First-principles data

Compound, Symmetry, System, Functional, Remark, Result
monoclinic niobium diphosphide, C2/m, [010] axis strained uniaxially by +2.4%, PET-OMat-S (machine-learned potential), -, strain energy 5.244 meV per atom; uniaxial stress (tension positive) 4.022 GPa
tetragonal SrCu2O2, I4_1/amd, [001] axis strained uniaxially by -1%, rigid-ion Morse (force field), doubtful: it relaxed to a cell whose proportions differ from the given one's by over 8%, strain energy 0.709 meV per atom; uniaxial stress (tension positive) -1.671 GPa
Cd2HgZnSe4, Cm, +0.8% biaxial strain in the (001) plane, Stillinger-Weber (force field), -, "strain energy 1.016 meV per atom; average in-plane normal stress (+ tensile, − compressive) 0.767 GPa"
tetragonal TiCo2Pt, P4/mmm, "-2.25% biaxial strain parallel to (001), zero out-of-plane strain", SevenNet-l3i5 (machine-learned potential), -, "strain energy 20.38 meV per atom; average in-plane normal stress (+ tensile, − compressive) -11.76 GPa"